First-principles data

[r²SCAN+rVV10] C6H6CdN4 (P-1): atomic volume = 12 A^3/atom